Formula  Symmetry  System  experimental value  Method  Remark  Result
unsupported 6-cation-layer ZrO2 (010) slab cleaved from the monoclinic P21/c phase  -  peroxide-type oxygen adsorption on both sides, 1 O per side per 27 Å² cell  -  r2SCAN+rVV10  not checked against measurements; the k-mesh can miss a band edge  IP (average of both sides) 7.92 eV; electron affinity referenced to the mean vacuum level of the two surfaces 4.12 eV; calculated E_gap (counting any surface states) 3.80 eV
decomposition of adsorbed Si(CH3)(CHCH2) to adsorbed SiCH3 and adsorbed CH2CH on the Cu(111) surface  -  -  -  r2SCAN+rVV10//rev-vdW-DF2  the same calculation in rev-vdW-DF2 missed its lab check; the saddle has no imaginary mode on a rigid slab  barrier height from the adsorbed reactant to the transition state 0.57 eV
gas-phase reaction ZrCl2 → ZrCl + Cl  -  -  -  r2SCAN-D4//PBE0-D3(BJ)  not checked against measurements; a ground state's spin is unsure; spin-orbit coupling is treated only roughly  bond dissociation enthalpy at 298 K 513.6 kJ/mol
clean m-HfO2(001)  -  etch step (*Cl)3(*O)(*OH)HfCl → the surface without it + HfCl4(g) (HfCl4 leaving; once the site has reacted with 4 HCl), lateral cell area of 1.06 nm²  -  rev-vdW-DF2//r2SCAN+rVV10  not checked against measurements; the surface is metastable, as it has a lower form  reaction energy to the separated products 1.15 eV; desorption energy of the volatile product 2.24 eV
gas-phase ion-pair formation e⁻ + BMe2(NMe3) → BMe2⁻ + NMe3⁺ + e⁻  -  -  -  r2SCAN-D4//ωB97X-D3(BJ)  not checked against measurements  thermochemical threshold at 0 K 8.64 eV
BCl3 adsorbate on the (0001) surface of α-quartz SiO2 with a geminal silanol coverage of 9.7 per nm²  -  molecular adsorption, coverage 0.70 nm⁻²  -  CCSD(T)-corrected RPA+rSE//r2SCAN+rVV10  not checked against measurements  energy of adsorption, negative when adsorption is favorable -0.62 eV
amorphous mixed oxide of indium, gallium and zinc in the atomic proportions 1:1:2  -  In atom (with a share of the trapped electrons; neighbours O at 2.11, 2.15, 2.42 and 2.63 Å; nearest metal Zn at 2.56 Å; 1.63 Å from the defect) at an O vacancy (charge 0; the missing O was bonded to 1 In and 3 Zn; nearest metals In at 1.6 Å, Zn at 1.8 Å, Zn at 2.3 Å, Zn at 2.4 Å and Ga at 3.6 Å)  -  r2SCAN  a learned potential made the glass  s-electron gain inside the atomic sphere vs. the same atom with no defect 0.20
beta-gallia  -  beryllium substitutional on gallium, 4i site, CN = 4 (O), d_avg = 1.85 Å, each μ equal to that of the pure element  -  r2SCAN with HSE06 band edges  not checked against measurements  defect formation enthalpy with the Fermi energy at midgap 0.15 eV; energetically most favorable charge state, Fermi level halfway between VBM and CBM -1 e
breaking of the Si-N bond in a cluster model of SiCN, Si(OH)3-NHSi(CH3)3, on reaction with HF in the aqueous phase  -  3 additional explicit H₂O, etchant at 1 mol L⁻¹, associative reaction path  -  PBE0-D3(BJ)/SMD//B3LYP-D4  this method missed its lab check; the change with temperature is unreliable; ωB97M-V's Si-N barriers are far below those from measured etch rates  lg(k/s⁻¹) per bond from Eyring theory at 80 °C and c(etchant) = 1 mol/L 7.2
low-density a-InGaZnO4 (ρ = 5.24 g/cm³)  -  O atom (bonded to 1 In, 1 Ga and 1 Zn; 2.90 Å from the defect) at an O vacancy holding one H (charge +1; as H on metal; the missing O was bonded to 2 In, 1 Ga and 1 Zn; nearest metals Ga at 1.8 Å, Zn at 2.0 Å, In at 2.5 Å, In at 3.1 Å and In at 3.7 Å)  -  HSE06 on r2SCAN geometries  such values missed their lab check; a learned potential made the glass  ¹⁷O C_Q 5.39 MHz
Pca2₁ ZrO2 with 6.25% Si on the cation sites  -  ε = 0% (biaxial), (111) film, Zr30Si2O64 SQS supercell, uniform P reversal, oxygen moving across the cation planes via a Pbcm structure  -  r2SCAN+rVV10  -  mean anion displacement relative to the cations 0.829 angstrom; effective anion charge averaged over the switching path -2.02 e
Ti_Si in the Ru(0001)/a-SiO2/Ru(0001) stack with 1.1 excess O per nm²  -  2.6 Å from the electrode's outermost atomic layer at interface 1, bonded to 4 O, 10.5×10¹³ cm⁻²  -  LAK  one site in one model  number of electrons transferred from the defect to the electrode (Bader) 0.00; Bader partial charge of Ti 2.28 e
nickel monoaluminide (NiAl)  Pm-3m  vacancy-mediated silicon diffusion, Al-site substitutional–vacancy pair, vacancy also on the Al site  -  r2SCAN  -  Bader charge on Si at the saddle point 0.22 e; transition-state silicon magnetic moment 0.0 μB; transition-state relaxation volume -2.4 Å3; nearest silicon-nickel distance at the transition state 2.36 angstrom; nearest silicon-aluminum distance at the transition state 2.87 angstrom
amorphous In-Ga-Zn oxide (In:Ga:Zn = 1:2:1)  -  O atom (bonded to 2 Ga and 2 Zn; 3.35 Å from the defect) at an O vacancy holding one H (charge -1; as H on metal; the missing O was bonded to 3 Ga; nearest metals In at 1.6 Å, Zn at 1.7 Å, In at 2.6 Å, Ga at 2.7 Å and Zn at 3.9 Å)  -  LAK on r2SCAN geometries  such values missed their lab check; a learned potential made the glass; metals trap two of the electrons, and in HSE06 such forms are almost never as stable as charge +1; the sign means little, as η is near 1  ¹⁷O C_Q -4.00 MHz
rock-salt vanadium mononitride  Fm-3m  -  formation enthalpy = -217.1 kJ/mol (298.15 K)  r2SCAN+rVV10//rev-vdW-DF2  not checked against measurements; has imaginary modes  E_f -1.23 eV/atom
gaseous In(allyl)2⁺  -  cation of: bis(allyl)indium  -  ωB97M-V//ωB97X-D3(BJ)  -  spin multiplicity of the ground state 1
the gas-phase dissociation SnCl(NH2)2⁺ → SnCl(NH2)⁺ + NH2  -  -  -  ωB97M-V//ωB97X-D3(BJ)  not checked against measurements  D(0 K) 2.95 eV
one Ar atom on free-standing graphene with a six-atom hole (one ring) whose 6 rim atoms each carry one H  -  -  -  HSE06-D3(BJ) on r2SCAN+rVV10 geometries  r2SCAN+rVV10 missed its lab check on the few such cases measured  E_ads (physisorption, negative = bound) -0.120 eV
Sc/Nb co-doped orthorhombic Pbcn ZrO2 with 12.5% Sc and 12.5% Nb on the cation sites  -  zero stress, one Zr24Sc4Nb4O64 special quasirandom structure (SQS)  -  HSE06 on r2SCAN+rVV10 geometries  not checked against measurements  top of the occupied states relative to that of the polar Pca2_1 phase, anion-aligned -0.35 eV; conduction band minimum relative to that of the polar Pca21 phase (aligned at the anions) 0.24 eV
fcc Cu(111) / ≈5 Å melt-quenched a-TaN / fcc Cu(111)  -  lowest-E of 3 small samples, bottom → top, close-packed rows ∥, leads aligned  -  r2SCAN  this method missed its lab check; a learned potential made the glass; the film has reacted with the leads  rigid W_sep at the weakest rigid cut 2.69 J m⁻²; relaxed W_sep, weakest rigid-cut plane 1.68 J m⁻²; rigid work of separation between the lower Cu and the TaN 3.32 J m⁻²; rigid work of adhesion of the TaN/top Cu interface 2.69 J m⁻²
gaseous SnH(NMe2)2⁺  -  singlet, cation of: bis(dimethylamido)hydridotin  -  ωB97X-D3(BJ)  -  tin–hydrogen distance (centre to ligand) 1.676 angstrom; tin–nitrogen distance (centre to ligand) 1.930 angstrom; H–Sn–N angle 119 degrees; bond angle ∠(N–Sn–N) 123 degrees
layered hexagonal AlN co-doped with 8.33 cat% Mg and 4.17 cat% Ta, held flat  -  zero stress, one Al42Mg4Ta2N48 special quasirandom structure (SQS)  -  r2SCAN+rVV10  not checked against measurements  relative energy with respect to the wurtzite phase 164.2 meV per formula unit
gaseous Sn(iPr)  -  name: isopropyltin  -  B2GP-PLYP-D3(BJ)//ωB97X-D3(BJ)  not checked against measurements  IP_vert 6.59 eV; adiabatic ionization potential 6.55 eV; vertical first electron affinity 0.86 eV; adiabatic electron affinity EA_ad 0.97 eV; VDE of the anion 0.97 eV
solute Cl at the coherent Ir(111)/Ru(0001) heterointerface  -  one solute atom per 0.77 nm², with Ru strained 0.5% and 0.5% to fit a 1:1 surface-cell match at 0° rotation  -  RPBE  not checked against measurements; an idealized interface, with no sites tried inside the Ru  E_seg at the most favorable segregation site, relative to a substitutional site in bulk Ir (negative if bound) -0.64 eV